Computed values

Task: estimate the HSE06 hybrid DFT result for monoclinic PtI2 (P2_1/c).
Answer: calculated monolayer bandgap E_g 2.55 eV

Q: What does r²SCAN+rVV10 give for monoclinic BaSrIr (P2_1/m)?
A: The calculated monolayer bandgap E_g is 0.00 eV.

Q: What does r²SCAN+rVV10 give for TlIn2PaCl8 (P2/m)?
A: The calculated monolayer bandgap E_g is 0.92 eV, the calculated smallest direct gap of the isolated layer is 0.92 eV and the calculated monolayer bandgap with SOC is 0.77 eV.

Q: What does HSE06 hybrid DFT give for monoclinic InSbS4 (P2/m)?
A: The calculated monolayer bandgap E_g is 1.34 eV.

Q: What does r²SCAN+rVV10 give for tetragonal YSbOSe2 (P4/nmm)?
A: The calculated monolayer bandgap E_g is 0.00 eV.

Task: estimate the HSE06 hybrid DFT result for Cd2SnBr6 (C2/m).
Answer: calculated monolayer bandgap E_g 3.64 eV

Q: What does HSE06 hybrid DFT give for tetragonal PbS (I4/mmm)?
A: The calculated monolayer bandgap E_g is 2.37 eV.

Task: estimate the HSE06 hybrid DFT result for monoclinic Mn3In2F8 (C2/m).
Answer: calculated monolayer bandgap E_g 4.60 eV

Q: What does r²SCAN+rVV10 give for monoclinic HfSe3 (P2_1/m)?
A: The calculated monolayer bandgap E_g is 0.74 eV, the calculated smallest direct gap of the isolated layer is 1.04 eV and the calculated monolayer bandgap with SOC is 0.61 eV.

Q: What does HSE06 hybrid DFT give for monoclinic C9H4CoN2O4 (P2_1/c)?
A: The calculated monolayer bandgap E_g is 4.22 eV.

Q: What does HSE06 hybrid DFT give for monoclinic ordered Hg0.5Cd0.5S (P2_1/m)?
A: The calculated monolayer bandgap E_g is 2.07 eV.

Task: estimate the r²SCAN+rVV10 result for BaZn (P63/mmc).
Answer: calculated monolayer bandgap E_g 0.00 eV

Task: estimate the HSE06 hybrid DFT result for AuSeO3 (P-1).
Answer: calculated monolayer bandgap E_g 1.31 eV

Task: estimate the HSE06 hybrid DFT result for monoclinic Li3(TeO3)(OH) (P2_1/m).
Answer: calculated monolayer bandgap E_g 5.30 eV

Q: What does r²SCAN+rVV10 give for orthorhombic CaTeO3 (Pca2_1)?
A: The calculated monolayer bandgap E_g is 4.40 eV, the calculated smallest direct gap of the isolated layer is 4.48 eV and the calculated monolayer bandgap with SOC is 4.39 eV.

Task: estimate the r²SCAN+U+rVV10 result for rhombohedral TiGeO3 (R-3).
Answer: calculated monolayer bandgap E_g 2.03 eV and calculated smallest direct gap of the isolated layer 2.32 eV

Q: What does HSE06 hybrid DFT give for CdMnI4 (C2/m)?
A: The calculated monolayer bandgap E_g is 2.96 eV.

Task: estimate the HSE06 hybrid DFT result for trigonal VBr2 (P-3m1).
Answer: calculated monolayer bandgap E_g 4.18 eV

Q: What does HSE06 hybrid DFT give for TlSbO3 (P-31c)?
A: The calculated monolayer bandgap E_g is 4.09 eV.

Task: estimate the HSE06 hybrid DFT result for monoclinic CaSb2F12 (C2).
Answer: calculated monolayer bandgap E_g 7.48 eV

Q: What does HSE06 hybrid DFT give for monoclinic C24H30CdN4O10S2 (C2)?
A: The calculated monolayer bandgap E_g is 5.15 eV.

Task: estimate the r²SCAN+rVV10 result for trigonal SnTe2 (P-3m1).
Answer: calculated monolayer bandgap E_g 0.00 eV

Task: estimate the HSE06 hybrid DFT result for monoclinic SiS2 (P2_1/c).
Answer: calculated monolayer bandgap E_g 4.43 eV

Q: What does r²SCAN+rVV10 give for monoclinic Sr6IrN (C2/m)?
A: The calculated monolayer bandgap E_g is 0.00 eV.

Q: What does HSE06 hybrid DFT give for trigonal Sn2Sb2Te5 (P-3m1)?
A: The calculated monolayer bandgap E_g is 0.71 eV.

Q: What does r²SCAN+rVV10 give for triclinic MoNF3 (P-1)?
A: The calculated monolayer bandgap E_g is 2.74 eV and the calculated smallest direct gap of the isolated layer is 2.79 eV.

Task: estimate the HSE06 hybrid DFT result for GaOF (Pmmn).
Answer: calculated monolayer bandgap E_g 5.52 eV

Q: What does HSE06 hybrid DFT give for SrSbS2F (P-1)?
A: The calculated monolayer bandgap E_g is 2.32 eV.

Q: What does r²SCAN+rVV10 give for orthorhombic SiAs2 (Pbam)?
A: The calculated monolayer bandgap E_g is 1.72 eV and the calculated smallest direct gap of the isolated layer is 1.72 eV.

Q: What does HSE06 hybrid DFT give for monoclinic InTeCl (P2_1/c)?
A: The calculated monolayer bandgap E_g is 2.83 eV.

Q: What does r²SCAN+rVV10 give for triclinic TaSe2 (P-1)?
A: The calculated monolayer bandgap E_g is 0.28 eV, the calculated lowest spin-allowed direct gap of the isolated layer is 0.28 eV and the calculated monolayer bandgap with SOC is 0.22 eV.

Q: What does r²SCAN+rVV10 give for rhombohedral BaSr2Zn2Ge2 (R-3m)?
A: The calculated monolayer bandgap E_g is 0.00 eV.